Simulation summary

SnGaBO4 (Pnma) by GGA-PBEsol => atomic volume 12.1 Å^3/atom
Na2LiFeH6 (P-3m1) by LDA => atomic volume 10.2 Å^3/atom
Cd4S3Se (Pm) by Stillinger-Weber (force field) => atomic volume 25.5 Å^3/atom
Fe3CoPtNi7 (Pmmm), (001)-plane biaxial strain: -0.5% by EAM (force field) => atomic volume 11.2 Å^3/atom
Pt4NiCu5 (P4/mmm) by EAM (force field) (remark: doubtful: it relaxed to a cell whose proportions differ from the given one's by over 8%) => atomic volume 12.5 Å^3/atom
Ag8Al (C2/m) by TM => atomic volume 16.6 Å^3/atom
Na2MgSnSSe3 (Cm) by PET-OMAD-S (machine-learned potential) => atomic volume 28.6 Å^3/atom
Sr2PbB3P3O15 (C2), uniaxial strain ∥ [100]: +1% by PET-OMat-S (machine-learned potential) => atomic volume 12.2 Å^3/atom